DFT results

crystal & space group & case & functional & mean electron effective mass [electron masses] \\
\hline
trigonal Li₂TeCl₆ & P-31m & two-dimensional structure, 2 layers & HISS+SOC & 1.43 \\
monoclinic IrPS₃Se & C2/m & - & TASK & 0.89 \\